Calculated properties

BaAg5 [P6/mmm], averaged over orientations, single crystal with fully diffuse surfaces by r2SCAN + a Boltzmann size-effect model (remark: not checked against measurements; its bulk resistivity comes from a calculation that missed its lab check) → thin-film resistivity at 295 K and 5 nm thickness 48.7 micro-ohm cm, thin-film resistivity at 295 K and 10 nm thickness 39.0 micro-ohm cm, thin-film resistivity at 295 K and 20 nm thickness 33.9 micro-ohm cm, thin-film resistivity at 295 K and 50 nm thickness 31.1 micro-ohm cm
interstitial H near the interface of amorphous Al2O3 on amorphous InGaZn4O7, 1.5 Å into the amorphous Al2O3 from interface 2, bonded to 1 O at charge +1, bonded to 2 Al at charge -1 by HSE06 hybrid DFT (remark: one site in one model; one charge is only metastable; its depth differs with its charge; this method missed its lab check) → ε(+1/-1) − E_VBM, a-Al2O3 3.44 eV, Ec − E(+1/-1), amorphous Al2O3 1.99 eV
atomic H adsorbed on Al/Ni-terminated NiAl(110) precovered with 5.3 CH3 per nm², 0.94 nm² cell by rev-vdW-DF2 → d(H_ads–Ni_surf), shortest 1.68 angstrom, d(H_ads–Al_surf), shortest 2.01 angstrom
adsorbed cyclo-CH2CH2CH2CH2CHCH on the (10-15) surface of ruthenium by rev-vdW-DF2 → d(C_ads–Ru_surf), shortest 2.15 angstrom, length of the longest C-C bond within the adsorbed species 1.53 angstrom, length of the C–H bond in the adsorbed state 1.14 angstrom
CaRh6As4 [#187], r2SCAN structure by GGA-PBEsol → ⟨vF⟩ 3.36 ×10⁵ m/s
Gd_Hf at the 180° domain wall on (010) in polar orthorhombic Hf0.5Zr0.5O2 (space group Pca2_1), with the tetragonal pattern kept and the polar layers in register, cations ordered in planes that alternate along c, charge -1, defect at (0, 0, 0) of the non-polar parent's cell, one defect per 53 Å² of wall by r2SCAN on r2SCAN+rVV10 geometries (remark: not checked against measurements; the wall is held partway through a step, so it depends on the defects' spacing; uncorrected for its images' field, which can attract the wall) → defect–domain-wall binding energy (positive = attractive) 0.093 eV
asymmetric 43.2° grain boundary (5 -8 4)/(-10 -2 1) (Σ35) in CsCl-type RhAl by r2SCAN meta-GGA → circumradius of the largest empty Delaunay sphere through the nuclei 2.09 angstrom
OH-terminated amorphous Al2O3 (7.2 OH nm⁻²), reaction C4H12NOSi* + H2 → C4H13NOSi + H* at a full inhibitor layer of bis(dimethylamino)dimethylsilane (bound by SiMe2(NMe2)2 + H* → SiC4H12N* + C2H7N; 1.8 per nm²), 1.11 nm² cell by rev-vdW-DF2//r2SCAN+rVV10 (remark: r2SCAN+rVV10 missed its lab check on layers' densities and losses; one patch of a glass that a learned potential made; the slab has a lower form) → reaction energy with the products still adsorbed, referenced to the separated reactants 1.80 eV, ΔEr for non-interacting reactants going to non-interacting products 2.23 eV, ΔE_des (gaseous product) 0.43 eV
the reaction CH3CH(CH3)O* + NH3* → CH3CH(CH3)OH* + NH2* on N/Ti-terminated TiN(100) by harmonic transition-state theory on RPBE//rev-vdW-DF2 (remark: the saddle has no imaginary mode on a rigid slab) → log10 of the forward rate constant in site⁻¹ s⁻¹ at 200 °C and unit coverages 3.3, log10 of the forward rate constant in site⁻¹ s⁻¹ at 300 °C and unit coverages 5.1, log10 of the forward rate constant in site⁻¹ s⁻¹ at 400 °C and unit coverages 6.0
gas-phase reaction Al(N(CH3)2)2(dmap) → Al(CH3N(CH3)CH2CH(CH2)O)(N(CH3)2) + HN(CH3)2, dmap: 1-dimethylamino-2-propoxide by CCSD(T)//PBE0-D3(BJ) (remark: not checked against measurements) → molar reaction enthalpy at 298 K 208.0 kJ/mol
GaSb [F-43m], Tl on Ga's site at the coherent twin boundary on (111), a rotation twin, charge 0 by HSE06 on r2SCAN geometries (remark: not checked against measurements) → E_seg at the site nearest the fault plane, negative for binding -0.024 eV
the gas-phase dissociative ionization e⁻ + CHF2Cl → CHF2⁺ + Cl + 2 e⁻ by CCSD(T)//ωB97X-D3(BJ) → 0 K thermochemical limit for the reaction 12.32 eV